ordered Zr0.8Ti0.2In(110) in P4/mmm, tetragonal (d_slab = 8.7 Å) was studied in BEEF-vdW (remark: doubtful: it includes the strain energy of another functional's geometry), where its E_surf equals 1.24 J m⁻².
Within DFT-PBEsol, a neutral W-site vacancy in WMo5C3 in Cm, monoclinic (36 atoms/cell) is found to have an electronic DOS in a window of about ±0.4 eV centered on the Fermi energy of 0.490 states/eV per atom.
A neutral Cu-site vacancy (site 2 of 2) in CaMg6Cu6 in C2/m, monoclinic (26 atoms/cell) was studied in r2SCAN+D3(BJ), where its electronic DOS in a window of about ±0.4 eV centered on the Fermi energy equals 0.409 states/eV per atom.
A neutral C interstitial in CuAl7 in P1 (32-atom cell) was studied in DFT (r2SCAN), where its electronic DOS in a window of about ±0.4 eV centered on the Fermi energy equals 0.344 states/eV per atom.